{"compound": "pristine TiN(100) against an amorphous SiO2 surface carrying 4.1 OH groups per nm²", "system": "initial uptake of tricarbonyl(trimethylenemethane)ruthenium after the inhibitor butylamine (100 Pa; a layer with a one-molecule gap in each cell wherever it stays), partial pressure of the precursor: 10 Pa", "method": "transition-state theory on optB88-vdW//r2SCAN+rVV10 (no better than guessing on published processes)", "remark": "r2SCAN+rVV10 missed its lab check on sticking probabilities; first steps on ideal surfaces, not a film's selectivity; one patch of a glass that a learned potential made; the limits are for a further step that takes 1 s or no time; the reference surface relaxed to a lower form; the slab has a lower form; this approach missed its lab check on selectivity; uptake on TiN(100) is rough", "log₁₀ of uptake rate on TiN(100) over SiO2 (lower limit, 250 °C)": -17.1, "log₁₀ of uptake rate on TiN(100) over SiO2 (lower limit, 350 °C)": -14.5, "log10 of the TiN(100)/SiO2 uptake rate ratio, upper limit, at 250 °C": -14.9, "log10 of the TiN(100)/SiO2 uptake rate ratio, upper limit, at 350 °C": -10.6}